Calculated properties

crystal, case, theory, remark, result
adlayer of Cp on Sc/Si-terminated ScSi(010) (axes c < a < b), simulation cell of 1.16 nm² in the surface plane, rev-vdW-DF2, not checked against measurements, "mean reaction energy per adsorbate for forming the adlayer from CH4(g) and H2(g), at 0.9 nm⁻² 3.97 eV; mean reaction energy per adsorbate for forming the adlayer from CH4(g) and H2(g), at 1.7 nm⁻² 3.98 eV; mean reaction energy per adsorbate for forming the adlayer from CH4(g) and H2(g), at 2.6 nm⁻² 4.08 eV; mean reaction energy per adsorbate for forming the adlayer from CH4(g) and H2(g), at 3.4 nm⁻² 4.17 eV; mean reaction energy per adsorbate for forming the adlayer from CH4(g) and H2(g), at 4.3 nm⁻² 4.69 eV; mean reaction energy per adsorbate for forming the adlayer from CH4(g) and H2(g), at 5.2 nm⁻² 5.00 eV"
an adlayer of Me-amd on Si-terminated CoSi2(111), "1.12 nm² cell, Me-amd: N,N'-dimethylacetamidinate", RPBE//rev-vdW-DF2, not checked against measurements, "integral formation energy per adsorbate at 0.9 nm⁻² coverage, vs. CH4(g), NH3(g) and H2(g) 5.01 eV; integral formation energy per adsorbate at 1.8 nm⁻² coverage, vs. CH4(g), NH3(g) and H2(g) 5.24 eV; integral formation energy per adsorbate at 2.7 nm⁻² coverage, vs. CH4(g), NH3(g) and H2(g) 5.54 eV; integral formation energy per adsorbate at 3.6 nm⁻² coverage, vs. CH4(g), NH3(g) and H2(g) 6.08 eV"